Calculated properties

MnPbMg2O6 (R3), Vac_{Mg}^× center (site 2 of 2), 40-atom cell | DD-r2SCANH | calculated maximum gap around the Fermi energy: 1.548 eV | calculated electronic gap between occupied and empty levels: 0.459 eV | total spin magnetic moment of the cell: 10 μ_B | highest spin moment of any atom: 2.763 μ_B
NaCl-type SnSe | LDA | largest normal-mode wavenumber at the simulation cell's Brillouin-zone center: 98.81 1/cm
ordered Hf0.75Ti0.25S1.25Se0.75, Vac_{Hf}^× center (site 2 of 3) in a sheet, 36-atom cell | PBEsol (remark: doubtful) | electron affinity (EA): 5.14 eV
ordered Mg0.5Cd0.5S0.5Se0.5 (Pmc2_1) | QSGW | calculated energy gap: 3.72 eV
Sn4Zr5 (P6_3/mcm), Pb_{Sn} center (8-fold site), 6.25% Pb | optB88-vdW | N(E) within ~0.4 eV of EF: 0.619 states/eV per atom
SnSi10C (Pm), Al_{Si} center (site 10 of 10), 1 in 40 | GAM (remark: doubtful: it includes the strain energy of another functional's geometry) | ΔE_sub: 1.95 eV
cubic double perovskite TaScBa2O6 | rSCAN | ΔHf: -3.49 eV atom⁻¹
C7NH3Se (P1) | r2SCAN+D3(BJ) | ΔHf: 0.07 eV atom⁻¹
Fe3Mn (P4/mmm) | PBEsol | cell volume per atom: 10.8 Å^3/atom
NbVN2 (Imm2), (100) surface, 8.5 Å film | MACE-MPA-0 (machine-learned potential) | surface energy σ: 1.85 J m⁻²
antiperovskite Na3TeH, Cu_{i}^× center, 40-atom cell, from the pure elements | LDA (remark: doubtful) | defect formation energy: 2.81 eV
InSbTe3 (P2/m) | LDA | cell volume per atom: 30.5 Å^3/atom
Pt2FeTi, (100) film, about 8 Å thick ({110} on the underlying tetragonal axes), with Mn for the outermost Fe | PBEsol (remark: doubtful) | work function φ: 4.53 eV
Al2Mg6Sr (P4/mmm), B_{i}^× center, 72-atom cell | r2SCAN+rVV10 | N(E) within ~0.4 eV of EF: 0.391 states/eV per atom
ordered In0.5Ga0.5P (R-3m), Vac_{In}^× center, 32-atom cell, from the pure elements | BEEF-vdW | defect formation energy: 1.95 eV
Cu2Pt3Co (Pmm2) | HSE06 | N(E) within ~0.4 eV of EF: 0.419 states/eV per atom | spin polarisation in the vicinity of the Fermi level: -10.99 % | highest spin moment of any atom: 2.459 μ_B
Ge6SnSe8 (R-3), sheet, 2 layers | rVV10 | cleavage energy Ecl: 0.41 J m⁻²
(100)-oriented InTa4 surface (C2/m), 6.8 Å film | HSE06 (remark: doubtful: the cells may differ in a second way, such as a distortion that only some of them made, so their differences needn't come from the stated change) | work function φ: 3.63 eV
(100)-oriented GaCuPt2 surface (I4/mmm), 9.9 Å film | r2SCAN+SOC (remark: doubtful) | N(E) within ~0.2 eV of EF: 0.383 states/eV per atom
Al5Cu2Ni2Co (P4mm), Pb_{Al} center (next to 6 Al, 4 Co and 4 Cu), 1 in 20 | PBEsol | ΔE_sub: 3.02 eV
(001)-oriented NiIrSi surface (P4/nmm), 11.9 Å film | PBEsol | N(E) within ~0.2 eV of EF: 0.832 states/eV per atom
AgRaSF (P4/nmm), Cd_{Ag} center, 1 in 8 | N12 | ΔE_sub: 0.68 eV
ordered W0.5Mo0.5SSe (C2/m), sheet, 3 layers | HSE06+D3 | average distance from each atom to its closest neighbor: 2.427 angstrom | thickness between the outermost atoms: 16.36 angstrom | avg. interlayer spacing: 6.574 angstrom
AgZnPO4 (I-4), Sn substituting for P, 1 in 5 | r2SCANh | calculated maximum gap around the Fermi energy: 2.322 eV | calculated electronic gap between occupied and empty levels: 0.286 eV | total spin magnetic moment of the cell: 1 μ_B | highest spin moment of any atom: 0.130 μ_B
(100)-oriented ordered AgCl0.5Br0.5 surface (Fmm2), 11.2 Å film | AM05 (remark: doubtful: it includes the strain energy of another functional's geometry) | surface energy σ: 0.07 J m⁻²
(110)-oriented MgCa2Ba surface (P4mm), 8.7 Å film | PET-OMat-S (machine-learned potential) | surface energy σ: 0.34 J m⁻²
(110)-oriented La2MgO4 surface (Cmce), 10.0 Å film | HSE06 | calculated Eg^dir: 4.412 eV
Ba3As2Sb (P-62m) | BEEF-vdW | cell volume per atom: 39.8 Å^3/atom
Al3Co3Nb2TaLi3 (Cc) | CAM-B3LYP | calculated energy gap: 2.89 eV
A15 V3Ge, Mo_{V} center, 4.17% Mo | r2SCAN | length of lattice vector a: 4.744 angstrom | average bond length at the dopant site (14 nearest neighbors): 2.772 angstrom | volume change per atom: 0.551 %
KAs4O6Br (P6/mmm), Cu_{i}^× center, 36-atom cell | MGGAC | calculated maximum gap around the Fermi energy: 2.543 eV | calculated electronic gap between occupied and empty levels: 0.000 eV
(110)-oriented CrRbCl3 surface (C2/c), 12.0 Å film | HSEsol (remark: not the ground state) | calculated energy gap: 3.23 eV